Simulation summary

Compound; Space group; Case; Method; Remark; Result
InSiTe3; P-31m; Mg substituting for In, 1 in 6; r2SCAN+D3(BJ); doubtful; substitutional energy -0.5 eV
Sr5Se4Te; I4/m; (001) surface plane, 12.6 Å film; r2SCAN+D3(BJ); -; surface energy 0.5 J m⁻²
IrRh6Co7; P3m1; ruthenium substitutional on cobalt (site 4 of 7), 4.76% Ru; DFT (PBEsol); -; "DOS within ~0.4 eV of E_F 1.292 states/eV per atom; spin polarisation of the electronic states near the Fermi level -0.50 %; net spin magnetization integrated over the cell 36.34 Bohr magnetons; maximum local spin moment 1.810 Bohr magnetons"
VNiP; P-62m; neutral Ni vacancy, 27-atom cell, from the pure elements; r2SCAN meta-GGA; -; ΔE_f 1.1 eV
La3FeC3; Cmcm; (001) surface plane, 13.6 Å film; HSE03; -; total magnetic moment per atom 0.3 μ_B/atom
LaPd2F8; C2/m; rhodium substitutional on palladium, 1 in 6; r2SCAN meta-GGA; -; "unit-cell parameter a 8.000 Å; b-axis lattice constant 7.825 Å; lattice parameter c 5.606 Å; average distance from the dopant site to its 4 nearest neighbors 1.976 Å; change in average atomic volume -0.864 %"
CsCaP; P4/nmm; neutral phosphorus vacancy, 48-atom cell; DFT (PBEsol); doubtful: the moment doesn't fit the electron count, so bands are partly filled on this k-mesh; "net spin magnetization integrated over the cell 0.567 Bohr magnetons; maximum local spin moment 0.030 Bohr magnetons"
Ta2Se; P4/nmm; magnesium substitutional on tantalum (13-fold site), 1 in 16; r2SCAN+D3(BJ); -; substitutional energy -0.3 eV